{"formula": "BaPt2As", "sg": "I-42d, no. 122", "case": "at p = 0.5 GPa", "xc": "DFT-PBEsol", "remark": "doubtful", "density of states within about 0.2 eV of the Fermi level [states/eV per atom]": 0.323}
{"formula": "MnCo", "sg": "Pmma, no. 51", "case": "+1% biaxial strain in (001), no Poisson relaxation", "xc": "HSEsol", "density of states within about 0.2 eV of the Fermi level [states/eV per atom]": 0.428, "mean Fermi velocity [10⁵ m/s]": 5.728, "energy relative to the unstrained cell [meV/atom]": 5.123, "mean in-plane stress, positive in tension [GPa]": 8.214}
{"formula": "V5Mo", "sg": "P-3m1, no. 164", "case": "+2.4% biaxial strain in (0001), no Poisson relaxation", "xc": "DFT (LDA)", "density of states within about 0.2 eV of the Fermi level [states/eV per atom]": 1.510}
{"formula": "Cu2In", "sg": "C2/c, no. 15", "xc": "r2SCAN+SOC", "density of states within about 0.2 eV of the Fermi level [states/eV per atom]": 0.272}
{"formula": "Sc2MnAuC", "sg": "P4/mmm, no. 123", "xc": "AM05", "remark": "not the ground state", "density of states within about 0.2 eV of the Fermi level [states/eV per atom]": 0.755, "spin polarisation near the Fermi level [%]": -18.86, "largest spin moment on one atom [μB]": 2.600}
{"formula": "YZrIr2Al", "sg": "I-4m2, no. 119", "case": "uniaxial [001] strain of -2.4%", "xc": "mBEEF", "density of states within about 0.2 eV of the Fermi level [states/eV per atom]": 0.770, "uniaxial stress, positive in tension [GPa]": -3.568}
{"formula": "Sc6CuP2", "sg": "P-62m", "xc": "PBEsol+SOC", "density of states within about 0.2 eV of the Fermi level [states/eV per atom]": 1.722, "largest spin moment on one atom [μB]": 0.000}
{"formula": "BaPtP2", "sg": "P2/m, no. 10", "xc": "BEEF-vdW", "density of states within about 0.2 eV of the Fermi level [states/eV per atom]": 0.101}
{"formula": "Zr3TeSe5", "sg": "P31m, no. 157", "case": "lattice parameters set to Ti3TeSe5 values", "xc": "rVV10", "density of states within about 0.2 eV of the Fermi level [states/eV per atom]": 0.256}
{"formula": "Mg2AuCu", "sg": "Fm-3m, no. 225", "xc": "DFT (LDA)", "density of states within about 0.2 eV of the Fermi level [states/eV per atom]": 0.273, "mean Fermi velocity [10⁵ m/s]": 12.14, "shear modulus (Hill average) [GPa]": 34.65, "Young's modulus (Hill average) [GPa]": 92.75, "elastic constant C11 [GPa]": 111.1, "elastic constant C12 [GPa]": 87.86}
{"formula": "CaPdTe", "sg": "P-6m2, no. 187", "xc": "rev-vdW-DF2", "density of states within about 0.2 eV of the Fermi level [states/eV per atom]": 0.216, "mean Fermi velocity [10⁵ m/s]": 4.260, "shear modulus (Hill average) [GPa]": 13.84, "Young's modulus (Hill average) [GPa]": 38.58, "elastic constant C11 [GPa]": 112.5, "elastic constant C12 [GPa]": 100.3}
{"formula": "Ir3In2Al", "sg": "P4/mmm, no. 123", "xc": "DFT (LDA)", "density of states within about 0.2 eV of the Fermi level [states/eV per atom]": 0.329}
{"formula": "Ca3Al4Zn2", "sg": "P-62m", "case": "on the lattice of Ca3Al4Sn2", "xc": "PBEsol+SOC", "remark": "doubtful", "density of states within about 0.2 eV of the Fermi level [states/eV per atom]": 0.466}
{"formula": "BaPdBi2", "sg": "Cmcm, no. 63", "xc": "DFT-PBEsol", "density of states within about 0.2 eV of the Fermi level [states/eV per atom]": 0.347, "shear modulus (Hill average) [GPa]": 20.20, "Young's modulus (Hill average) [GPa]": 54.00, "Poisson's ratio (Hill average)": 0.337, "longitudinal speed of sound in a polycrystal [km/s]": 2.994, "transverse speed of sound in a polycrystal [km/s]": 1.486}
{"formula": "Mn5Al3", "sg": "Im-3m, no. 229", "xc": "DFT-PBEsol", "density of states within about 0.2 eV of the Fermi level [states/eV per atom]": 1.013, "spin polarisation near the Fermi level [%]": -6.12, "shear modulus (Hill average) [GPa]": 74.39, "Young's modulus (Hill average) [GPa]": 195.9, "elastic constant C11 [GPa]": 213.3, "elastic constant C12 [GPa]": 160.6}
{"formula": "cubic perovskite BaMoO3", "sg": "Pm-3m, no. 221", "case": "uniaxial [111] strain of -1%", "xc": "SG4", "density of states within about 0.2 eV of the Fermi level [states/eV per atom]": 0.363, "energy relative to the unstrained cell [meV/atom]": 0.988, "uniaxial stress, positive in tension [GPa]": -2.306}